| crystal | case | functional | remark | result |
|---|---|---|---|---|
| elementary step SiHI* → SiI* + H* on the Ni-terminated (100) surface of δ-Ni<sub>2</sub>Si (axes b < a < c) | - | harmonic transition-state theory on RPBE//rev-vdW-DF2 | - | log10 of the forward rate constant in s⁻¹ (200 °C) 10.9; log10 of the forward rate constant in s⁻¹ (300 °C) 11.3; log10 of the forward rate constant in s⁻¹ (400 °C) 11.6 |
| amorphous Ga-Zn-O with Ga:Zn = 5:1 | O atom (bonded to 3 Ga; 3.74 Å from the defect) at interstitial H (charge -1; as a hydroxyl; nearest metals Ga at 2.3 Å, Zn at 2.8 Å, Ga at 3.0 Å, Ga at 3.1 Å and Ga at 3.1 Å) | r²SCAN | not checked against measurements; a learned potential made the glass; metals trap two of the electrons, and in HSE06 such forms are almost never as stable as charge +1; without the cell's charged background, about 0.2 eV higher per unit of positive charge; with the core hole its sign may differ | initial-state O 1s binding-energy shift (relative to its element's mean in the defect-free film) 0.04 eV; initial-state O 1s binding-energy shift (relative to the same atom without the defect) -0.07 eV |
| gas-phase reaction Al(EtCp)(CH3)2 → Al(cyclo[C(CH2CH2)CHCHCHCH])(CH3) + CH4 | - | ωB97M(2)//PBE0-D3(BJ) | the same calculation in ωB97M-V missed its lab check on main-group barriers | activation enthalpy at 298 K (one step) 214.5 kJ/mol |
| Al(N(CH<sub>3</sub>)<sub>2</sub>)3* + TiBr<sub>4</sub>* → Al(N(CH<sub>3</sub>)<sub>2</sub>)3Br* + TiBr<sub>3</sub>* on the Al-terminated γ-TiAl(110) surface | - | RPBE//rev-vdW-DF2 | this method puts whole depositions too far uphill; may include the slab's own magnetism | reaction energy (each species adsorbed separately) 0.28 eV |
| fluorinated anatase TiO2(101), with 10.3 F per nm² | reaction TiCl4* → Ti vacancy + TiCl4(g) at a top Ti atom (originally bonded to 4 O and 2 F), 1.16 nm² cell | r2SCAN+rVV10 | not checked against measurements; a state may be metastable | desorption energy of the etch product 2.04 eV |
| ZrO<sub>2</sub> (Pca2₁) doped with Sn at 18.8% of the cation sublattice | σ = 0, single SQS configuration, Zr<sub>26</sub>Sn<sub>6</sub>O<sub>64</sub> | r2SCAN+rVV10 | - | volume per cation site 34.06 Å³; mean polar displacement of the anions from their fluorite sites 0.246 Å |
| In-substituted wurtzite AlN (16.7% cation-site substitution) | (0001)-oriented film at +3% biaxial strain, single Al<sub>40</sub>In<sub>8</sub>N<sub>48</sub> special quasirandom structure, lowest unconstrained polarization-switching path found for 48 formula units | LDA | not checked against measurements | switching barrier 80.4 meV per formula unit |
| atomic F adsorbed on hydroxylated monoclinic ZrO2(-111), with 2.3 terminal OH, 2.3 bridging OH and 2.3 H2O per nm² | coverage 0.75 per nm² | r2SCAN+rVV10 | not checked against measurements | adsorption energy (negative if bound) -2.70 eV; adsorption energy (against half a free F2 molecule) -1.84 eV |
| aqueous-phase [VO<sub>2</sub>(OH)<sub>2</sub>]− | tetrahedral, spin multiplicity 1 | B3LYP-D4/C-PCM with no outer waters | - | O-H bond length of the most positive H 0.971 Å; zero-point energy 84.0 kJ/mol; coordination number of V 4 |
| gas-phase silylation reaction Al(CH<sub>3</sub>)<sub>3</sub> + SiHCl<sub>3</sub> → Al(SiCl<sub>3</sub>)(CH<sub>3</sub>)<sub>2</sub> + CH<sub>4</sub> | - | ωB97X-D3(BJ) | - | reaction entropy at 298 K and 1 bar -15.4 J/(mol K); zero-point contribution to the reaction enthalpy 4.6 kJ/mol |
| OH-terminated α-Al<sub>2</sub>O<sub>3</sub>(0001) with a bridging-OH coverage of 15.3 per nm² | reaction O-H* + O-SiH2(NHtBu)* → (O)2SiH2* + tBuNH2 (later ligand exchange; following O-H* + SiH2(NHtBu)2 → O-SiH2(NHtBu)* + tBuNH2; the grafted Si is bonded to one O of the surface), periodic surface cell, 1.37 nm² | r2SCAN+rVV10 | - | zero-point correction to the activation barrier -0.09 eV |
| Si-terminated IrSi(011) slab (axes b < a < c) carrying adsorbed CHC | - | r2SCAN+rVV10//rev-vdW-DF2 | the same calculation in rev-vdW-DF2 missed its lab check | formation energy (against CH4(g) and H2(g)) 3.27 eV |